Simulation summary

According to DFT-HSE06, cubic Ba2 Lu1 O6 Pa1 in Fm-3m, cubic has a calculated Eg of 5.40 eV.
According to r2SCAN+U, Na2NpBr6 in P42/mnm has a sodium electric field gradient (Vzz) of 0.053 ×10²¹ V/m², an EFG asymmetry parameter η at the Na site of 0.36, a size of the Na NMR quadrupolar coupling CQ of 0.134 MHz and a highest ν_NQR(Na) of 0.068 MHz.
At the DFT-r2SCAN level, Sr3Pd4Ge4 in Immm shows an average Bader charge of Sr of 1.42 e, an average Bader charge of Pd of -0.74 e and an average Bader charge of Ge of -0.32 e.
At the r2SCAN+rVV10 level, trigonal Eu2 Ge1 I6 in P-31m, trigonal shows a calculated Eg of 1.10 eV.
According to r2SCAN+rVV10, RbAgZn2Cl6 in C2/c has a valence-band separation Ev1 − Ev2 of 0.00 eV.
At the DFT-HSE06 level, Ca3Y2UAs6 in C2/m shows a calculated Eg^dir of 1.36 eV, a calculated band-gap energy (incl. SOC) of 1.01 eV and a calculated smallest direct gap including spin–orbit coupling (SOC) of 1.24 eV.
According to DFT-r2SCAN, tetragonal Mg1 Pd9 Sc2 in P4/mmm, tetragonal has a n(Sc 3d) per atom summed over filled states of 1.7, a band center ε_3d − EF of occupied Sc states of -2.59 eV, a n(Pd 4d) per atom summed over filled states of 9.4 and a band center ε_4d − EF of occupied Pd states of -2.65 eV.
According to DFT-r2SCAN, orthorhombic Ca1 Sc1 Sn2 in Amm2, orthorhombic has an imaginary part of the interband dielectric function at 0.5 eV of 22, an imaginary part of the interband dielectric function at 0.75 eV of 27, an imaginary part of the interband dielectric function at 1 eV of 15, an imaginary part of the interband dielectric function at 1.25 eV of 11, an imaginary part of the interband dielectric function at 1.5 eV of 11 and an imaginary part of the interband dielectric function at 2 eV of 14.
At the DFT-r2SCAN level, ScMgTi in P4/nmm shows a volume per atom of 21.5 Å3/atom.
According to r2SCAN+rVV10, orthorhombic Bi1 K3 P2 S8 in P2_12_12_1, orthorhombic has a n(S 3p) per atom summed over filled states of 4.7 and a DOS-weighted average of E − E_VBM over occupied S 3p states of -2.28 eV.
At the DFT-r2SCAN level, RbGa(SeO4)2 in C2/m shows a valence-band separation Ev1 − Ev2 of 0.09 eV.
At the DFT-r2SCAN level, trigonal Au1 Hf10 Sn7 in P-31m, trigonal shows a CIELAB lightness of 74, a CIE 1976 a* coordinate of 1, a CIE b* of 1 and a C* value in CIELAB color space of 2.
According to DFT-r2SCAN, Fe3Al in Pm-3n has an average atomic basin volume of iron from Bader analysis of 13.8 Å^3 and an average atomic basin volume of aluminum from Bader analysis of 7.7 Å^3.
At the r2SCAN shifted to the HSE06 gap level, Ba2PrRuO6 in C2/m shows a n (λ = 589 nm, E at 24° to a) of 2.35, a real part of the refractive index at 589 nm with the electric field 51° off the b axis of 2.36 and a RI at 589 nm (43° from the c axis) of 2.40.
According to DFT-r2SCAN, monoclinic Al4 Y3 Zn2 in C2/m, monoclinic has an unscreened free-carrier plasma energy ħω_p of 4.19 eV, an unscreened plasma energy (minimum over polarisation directions) of 3.93 eV, an energy of the lowest plasmon mode of 14.13 eV, a solar absorptance of an opaque sample of 46 %, a luminous transmittance of a 10 nm thick film of 34 % and a width of the hyperbolic region of 0.00 eV.
According to DFT-r2SCAN, cubic Co4 Zn1 Zr1 in F-43m, cubic has a ΔHf of -0.17 eV per atom.
At the r2SCAN+rVV10 level, monoclinic Br2 Cl4 K2 Zr1 in C2/m, monoclinic shows an electron DOS mass mde of 8.8 m0, a conduction band effective density of states Nc at room temperature of 6.5e+20 per cm³, an energy distance from the lowest conduction band to the next of 0.00 eV, a hole effective mass mp* of 3.9 m0, a hole density-of-states effective mass of 10 m0 and an effective density of states for holes at room temperature of 8.2e+20 per cm³.
According to r2SCAN+rVV10, Nb2CS2 in R-3m (remark: metallic, and in good metals electrons carry most of the heat) has a ratio of bulk modulus to shear modulus of 1.56, a compressional wave velocity of 5.05 km s⁻¹, a transverse sound velocity of 2.97 km s⁻¹, a mean sound speed of 3.29 km s⁻¹, a Debye temp. of 389 K and a minimum lattice thermal conductivity of 0.96 W m-1 K-1.
At the DFT-r2SCAN level, rhombohedral Al1 F6 La1 in R-3m, rhombohedral shows a lanthanum electric field gradient (Vzz) of 5.28 ×10²¹ V/m², an EFG asymmetry parameter η at the La site of 0.00, a size of the La NMR quadrupolar coupling CQ of 26.3 MHz, a highest ν_NQR(La) of 5.64 MHz, an aluminum electric field gradient (Vzz) of -0.43 ×10²¹ V/m² and an EFG asymmetry parameter η at the Al site of 0.00.
At the DFT-r2SCAN level, orthorhombic Ir1 La2 Pd1 Si4 in Amm2, orthorhombic shows an Ir–Si nearest-neighbor distance of 2.38 angstrom, a Pd–Si nearest-neighbor distance of 2.44 angstrom and a La–Si nearest-neighbor distance of 3.21 angstrom.
At the DFT-r2SCAN level, cubic F6 Fr2 Ga1 Tl1 in Fm-3m, cubic shows a n(Tl 6s) per atom summed over filled states of 1.9, a DOS-weighted average of E − E_VBM over occupied Tl 6s states of -1.93 eV, a n(Tl 6p) per atom summed over filled states of 0.5, a DOS-weighted average of E − E_VBM over occupied Tl 6p states of -3.74 eV, a n(Ga 4s) per atom summed over filled states of 0.4 and a DOS-weighted average of E − E_VBM over occupied Ga 4s states of -5.72 eV.
At the r2SCAN+rVV10 level, KLuPo2 in P63/mmc shows a valence-band separation Ev1 − Ev2 of 0.00 eV.
At the DFT-HSE06 level, tetragonal Hg2 Se1 Te1 in P-4m2, tetragonal shows a calculated band-gap energy (incl. SOC) of 0.00 eV.
According to DFT-r2SCAN, TiNbMnRu in P4mm has a mean interband ε″ (800–2500 nm) of 25.
According to DFT-r2SCAN, orthorhombic Al1 Mo1 Sc1 in Imma, orthorhombic has a bulk modulus of 131 GPa.
According to DFT-r2SCAN, HfMo5 in Cmmm has a CIELAB lightness of 82, a CIE 1976 a* coordinate of -1, a CIE b* of 2 and a C* value in CIELAB color space of 2.
At the DFT-HSE06 level, rhombohedral Ca4 S3 in R-3m, rhombohedral shows a calculated Eg of 0.00 eV.
At the DFT-r2SCAN level, tetragonal Mo7 Ta1 in P4/mmm, tetragonal shows a bulk modulus of 265 GPa.
According to DFT-r2SCAN, orthorhombic Ba3 Zn8 in Immm, orthorhombic has an imaginary part of the interband dielectric function at 3 eV of 5.8 and an imaginary part of the interband dielectric function at 5 eV of 3.7.
According to r2SCAN+rVV10, Y4O in C2/c has an average atomic basin volume of yttrium from Bader analysis of 32.4 Å^3 and an average atomic basin volume of oxygen from Bader analysis of 14.1 Å^3.
According to DFT-r2SCAN, orthorhombic Cu2 Ni1 Zn2 in Cmmm, orthorhombic has an average atomic basin volume of nickel from Bader analysis of 11.8 Å^3, an average atomic basin volume of copper from Bader analysis of 13.1 Å^3 and an average atomic basin volume of zinc from Bader analysis of 11.6 Å^3.
At the DFT-r2SCAN level, CmPt2Sn in P63/mmc shows a ΔHf of -0.96 eV per atom.